Calculated properties

c-elemental silicon, divacancy (V2) (V_{Si}–V_{Si}), charge -1, spin 1/2, about Cs symmetry, nucleus: Si with 4 Si at 2.36 Å, 9.69 Å from the atom with the most spin
functional: r²SCAN on HSE06 geometries
remark: the ground state is unsure; may not be the lowest state of this charge; may be spin-contaminated; not the lowest state that a search found
Voronoi atomic spin population ρ: -0.028 electrons

4H-carborundum, vacancy–P complex (V_{Si}–P_{Si}), 4H polytype, charge -1, spin 1, on the hexagonal site of Si and the quasi-cubic site of Si, about Cs symmetry, nucleus: Si with 4 C at 1.82 to 1.92 Å, 3.68 Å from the atom with the most spin
functional: DD-PBE0 on HSE06 geometries
Voronoi atomic spin population ρ: 0.003 electrons

α-quartz SiO2 (P3221), Re on Si's site, charge -1, spin 2, about C2 symmetry, nucleus: Re with 4 O at 1.95 to 1.98 Å, part of the defect and with the most spin
functional: HSE06
remark: the ground state is unsure
Voronoi atomic spin population ρ: 3.168 electrons
s-orbital spin population in the atom's PAW sphere: 0.092 electrons
integrated p spin density inside the atomic PAW sphere: 0.046 electrons
d-orbital spin population in the atom's PAW sphere: 2.897 electrons

monoclinic HfO2 (P21/c), F on O's site next to interstitial F, charge +1, spin 1/2, on the O site with 3 Hf at a mean 2.08 Å, about C1 symmetry, nucleus: F with 1 O at 2.13 Å, 3 Hf at 2.22 to 2.47 Å and 1 F at 2.29 Å, part of the defect, 2.13 Å from the atom with the most spin
functional: r²SCAN on HSE06 geometries
remark: a lower, rearranged state exists
Voronoi atomic spin population ρ: 0.081 electrons

beta-trisilicon tetranitride, substitutional S impurity at the N site (S_{N}), charge -2, spin 1/2, on the N site with 3 Si at a mean 1.74 Å, about C1 symmetry, nucleus: Si with 4 N at 1.70 to 1.75 Å, 5.49 Å from the atom with the most spin
functional: DD-PBE0 on HSE06 geometries
remark: this charge is never the stable one
Voronoi atomic spin population ρ: 0.005 electrons